Ni4N (Pm-3m) / PBEsol / volume 9.9 Å³/atom
ScAlO3 perovskite (Pnma) / r2SCAN / shear modulus 132 GPa / Young's modulus 331 GPa [expt.: shear modulus = 140 GPa (perovskite, isotropic aggregate value)]
calcium lanthanum gallium antimonide Ca3LaGaSb4 (Cmc2_1, no. 36) / r2SCAN / volume 31.3 Å³/atom
AlSi3N5 (P1, no. 1) / the learned potential PET-MAD, at its own relaxed structure and not DFT's / volume in a learned potential, at its own relaxed structure 10.53 Å³ per atom / formation energy in a learned potential, at its own relaxed structures -1.201 eV per atom / energy above rivals in a learned potential, at its own relaxed structures 147 meV per atom
barium palladium scandium oxide BaPdSc2O6 (C2/m, no. 12) / r2SCAN / calculated band gap 2.27 eV
MnRhAl2 intermetallic (P4/mmm, no. 123) / r2SCAN / largest atomic moment 2.89 μB / magnetisation 0.56 T / size of the spin polarisation at Fermi level 14 % / lead of parallel spins over the best other order 25.1 meV per magnetic atom
potassium barium nickel oxide KBa7Ni8O24 (P-6m2, no. 187), double counting: following, bands: r2scan, kelvin: 600 / r2SCAN+DMFT at 600 K / magnetic ions' share of the states at the poorer edge of the gap by DMFT, taken as 0 if there is no gap or a wide band sets it 0.00 %
Al2TeO6 (P-31m, no. 162) / HSE06 / calculated band gap 3.78 eV
InNbRuS5 (I41/amd) / r2SCAN+rVV10 (remark: the magnetic order is undecided) / largest atomic moment 0.28 μB / magnetisation 0.00 T / size of the spin polarisation at Fermi level 0.00 % / lead of parallel spins over the best other order 0.0 meV per magnetic atom
Zn2SeS (Pna21), light: 405, lifetime: 1, gap: HSE06, bands: semilocal / a photovoltaic cell's simulation (drift-diffusion, with HSE06's gap and AMSET on r2SCAN's bands) / cell efficiency under the laser at 405 nm 66.9 % / open-circuit voltage under the laser at 405 nm 2.44 V / short-circuit current per watt under the laser at 405 nm 319 mA/W / fill factor under the laser at 405 nm 86 %
CaPb2Cd5O8 (I4/mmm) / r2SCAN / formation energy -1.37 eV/atom
calcium yttrium silver oxide CaY2Ag2O5 (C2/m, no. 12) / r2SCAN / formation energy -2.62 eV/atom
SrCuF4 (Pnma) / r2SCAN / largest atomic moment 0.73 μB / magnetisation 0.00 T / lead of parallel spins over the best other order -18 meV per magnetic atom
MgB8H6 (C2/m, no. 12) / r2SCAN / magnetic moment 0.00 μB/atom
Nb2Rh2B3 (Cm) / r2SCAN / formation energy -0.66 eV/atom
SrMgIn intermetallic (Pnma, no. 62), treated as non-magnetic / r2SCAN / formation energy -0.42 eV/atom
Ca3ScAlSb4 (C2/m) / r2SCAN (remark: without spin-orbit coupling) / calculated band gap 0.10 eV
strontium magnesium hydride SrMgH4 (Cmc2_1, no. 36) / r2SCAN / magnetic moment 0.00 μB/atom
InBe2Si2N5 (P6_3mc, no. 186) / r2SCAN / magnetic moment 0.00 μB/atom
SbI2Cl (P1) / HSE06 / calculated band gap 2.95 eV
CuAsF5 (P2_1, no. 4) / r2SCAN+rVV10 / volume 13.6 Å³/atom
titanium tantalum manganese germanide Ti2TaMn3Ge3 (Amm2, no. 38), double counting: fixed, bands: r2scan, kelvin: 600 / r2SCAN+DMFT at 600 K with a fixed double counting / magnetic ions' share of the states at the poorer edge of the gap by DMFT, taken as 0 if there is no gap or a wide band sets it 0.00 %
barium chloride BaCl2 (I4_1/amd, no. 141), (001) facet / r2SCAN+rVV10 / surface energy 0.26 J/m2
NbPO5 (C2) / r2SCANh / formation energy -2.44 eV/atom
Ba3Cu2Ga intermetallic (P2_1/m, no. 11) / r2SCAN / density 4.75 g/cm³ / energy above competing phases 52 meV/atom / cohesive energy 2.93 eV/atom / states at Fermi level 0.80 per eV per atom
NbLi2N2F (P-3m1, no. 164) / r2SCAN / density 4.31 g/cm³ / energy above competing phases 52 meV/atom / cohesive energy 5.11 eV/atom
Mn4Fe3Sb3 (P-3m1) / r2SCAN+rVV10 / volume 17.4 Å³/atom
VMoC (P21/c) / r2SCAN / volume 11.6 Å³/atom
yttrium zirconium telluride YZr2Te3 (Amm2, no. 38) / r2SCAN+rVV10 / volume 25.6 Å³/atom
Mn2WB2C (Cmmm, no. 65) / r2SCAN / magnetic moment 0.00 μB/atom
yttrium vanadium oxide YV4O8 (P2_1/c, no. 14) / r2SCAN / calculated band gap 0.00 eV
WNiRu (Pmn21) / r2SCAN / density 14.34 g/cm³ / energy above competing phases 26 meV/atom / cohesive energy 6.33 eV/atom / states at Fermi level 0.46 per eV per atom